{"compound": "one Si atom on free-standing graphene with a trivacancy", "method": "RPBE-D3(0) on r²SCAN+rVV10 geometries", "remark": "r2SCAN+rVV10 missed the one such barrier measured; bonds of the sheet break open; the top is no saddle, but the path's highest minimum; partly strain, at r2SCAN+rVV10's lattice constant", "energy of the penetration transition state with respect to the isolated atom [eV]": -6.93, "relative energy of the penetration transition state, pristine-sheet adatom reference [eV]": -6.50}
{"compound": "one cesium atom on an unsupported, defect-free monolayer of GaSe", "method": "HSE06+rVV10 on r²SCAN+rVV10 geometries", "remark": "the same calculation in r2SCAN+rVV10 missed its lab check; may not be converged", "transition-state energy relative to the isolated atom, for passage through the sheet [eV]": 3.16}
{"compound": "one sulfur atom on suspended defect-free monolayer 1H-MoS₂", "method": "HSE06-D3(BJ) on r²SCAN+rVV10 geometries", "remark": "r2SCAN+rVV10 missed the one such barrier measured; bonds of the sheet break open; the guest pulls one of the sheet's atoms from its place; changing places with one of the sheet's atoms may be far easier; partly strain, at r2SCAN+rVV10's lattice constant", "energy of the penetration transition state with respect to the isolated atom [eV]": 3.54}
{"compound": "one V atom on a free-standing octahedral (1T) TiS₂ monolayer missing one S atom from its upper face", "method": "r²SCAN+rVV10", "remark": "this method missed its lab check", "transition-state energy relative to the isolated atom, for passage through the sheet [eV]": -2.76, "E_f of the penetration transition state (μ_V = bulk V) [eV]": 2.16, "energy at the through-sheet saddle point with respect to an adatom on the defect-free sheet [eV]": 1.94}
{"compound": "one Se atom on free-standing monolayer h-BN with a single B vacancy whose 3 rim atoms are replaced by O", "method": "RPBE-D3(0) on r²SCAN+rVV10 geometries", "remark": "r2SCAN+rVV10 missed the one such barrier measured; bonds of the sheet break open; partly strain, at r2SCAN+rVV10's lattice constant", "energy of the penetration transition state with respect to the isolated atom [eV]": 2.81, "relative energy of the penetration transition state, pristine-sheet adatom reference [eV]": 3.22}
{"compound": "one F atom on free-standing graphene with a six-atom hole (one ring) whose 6 rim atoms are replaced by O", "method": "r²SCAN+rVV10", "remark": "not checked against measurements; roughly relaxed, and needn't be a minimum or a saddle", "energy relative to the free atom held at the neck of the widest channel [eV]": -0.56}